| formula | case | functional | remark | electric quadrupole interaction constant C_Q(⁶⁷Zn) [MHz] | quadrupolar asymmetry |
|---|---|---|---|---|---|
| amorphous InGaZnO4 | Zn atom (bonded to 5 O at 1.96 to 2.44 Å), defect-free, quenched sample 3 | r²SCAN | such values missed their lab check; a learned potential made the glass; the sign means little, as η is near 1 | -25.8 | 0.91 |